DFT results

Ta6WC7 (P-1), neutral H interstitial, 42-atom cell by DFT-HSE06 → electronic density of states near the Fermi level (within about 0.4 eV) 0.268 states/eV per atom
trigonal ordered PtS0.2Se1.8 (No. 156), neutral native selenium interstitial (Se_i), pure-element reservoirs, 45-atom supercell by rVV10 (remark: doubtful: the cell, or its vacuum, may be too small for this result) → energy of formation 2.02 eV
monoclinic Sn2Cu2Au3Ag (No. 6), neutral antisite gold on the copper sublattice (AuCu) (next to 2 Ag, 3 Au, 2 Cu and 3 Sn), supercell of 32 atoms by DFT-PBEsol → electronic density of states near the Fermi level (within about 0.4 eV) 0.334 states/eV per atom
monoclinic Sc2MgCSb (No. 10), carbon-site boron (BC), 1 of 6 replaced by DFT-r2SCAN → electronic density of states near the Fermi level (within about 0.4 eV) 0.377 states/eV per atom
tetragonal Sn4Cd4Se5STe2 (No. 107) by DFT-r2SCAN → V/N 26.3 A^3/atom
rhombohedral In2YKCl6 (No. 146), yttrium-site zirconium (ZrY), 1 of 4 replaced by DFT-PBEsol → lattice constant a 7.619 angstrom, cell parameter along the c axis 18.93 angstrom, ⟨d⟩ from the doped site to its 6 NNs 2.532 angstrom, change in average atomic volume -1.081 %
orthorhombic CdK2CsF5(100) surface (No. 71), t_film = 8.7 Å by HSEsol → calculated minimum direct energy gap 6.006 eV
lautite (CuAsS), copper-site iron (FeCu), 1 of 8 replaced by DFT-HSE06 → electronic density of states near the Fermi level (within about 0.4 eV) 0.015 states/eV per atom, total spin magnetic moment of the cell 3 Bohr magnetons, max. atomic spin moment ms 2.837 Bohr magnetons
monoclinic PtRu6Ta5 (No. 12), neutral tantalum vacancy (VTa) (site 2 of 3), supercell of 24 atoms by DFT-PBEsol (remark: doubtful: it relaxed to a cell whose proportions differ from the given one's by over 8%) → electronic density of states near the Fermi level (within about 0.4 eV) 0.634 states/eV per atom
Cs3RbAg2P2 (Pm), neutral P vacancy (9-fold site), 32-atom cell by DFT-HSE06 → calculated largest energy gap near the Fermi level 1.269 eV, calculated E_LUMO − E_HOMO 0.000 eV
orthorhombic Ag3Cu3Ti4 (No. 38) by DFT (LDA) (remark: not the ground state) → calculated energy gap 0.00 eV
monoclinic Au6RhZr2(100) surface (No. 12), t_film = 12.0 Å by DFT (LDA) → vacuum work function 4.90 eV